Computed values

[r2SCAN with HSE06 band edges] orthorhombic AsPSiZn (space group I212121), zinc vacancy (remark: further charges may be stable): transition level above valence band (+2/-2) = 0.26 eV, transition level below conduction band (+2/-2) = 1.56 eV
[r2SCAN meta-GGA] lacunar spinel AlMo4S8 (space group F-43m), neutral sulfur vacancy, in the sulfur-rich limit, 16e position at fractional coordinates 0.63, 0.63, 0.63: formation energy = 3.9 eV
[r2SCAN with HSE06 band edges] ZnInGaO4 (space group R3m), Ta on In's site (remark: further charges may be stable): transition level above valence band (+2/+1) = 2.90 eV, transition level below conduction band (+2/+1) = 0.11 eV, transition level below conduction band (+1/0) = 0.03 eV
[r2SCAN with HSE06 band edges] B8 BaO, oxygen vacancy (remark: further charges may be stable): zero phonon line (hole capture at charge +1) = 2.14 eV, relaxation energy (hole capture at charge +1) = 0.62 eV, mean phonon energy (hole capture at charge +1) = 37 meV, lower bound on the Huang Rhys factor (hole capture at charge +1) = 16.8, classical barrier to nonradiative capture (hole capture at charge +1) = 0.94 eV, emission peak if radiative (hole capture at charge +1) = 1.52 eV